{"formula": "a 5-atom In cluster on Ag(111)", "case": "lowest heaped or upright form", "xc": "r2SCAN+rVV10", "d_min(In-In) in the cluster [Å]": 3.10, "distance to the nearest surface Ag atom [Å]": 2.81, "net Bader charge of the cluster [e]": 0.85, "cluster-projected net spin moment, Hirshfeld scheme [Bohr magnetons]": 0.0, "cluster/support interaction energy with the isolated cluster kept at its adsorbed geometry (positive for attraction) [eV]": 6.28}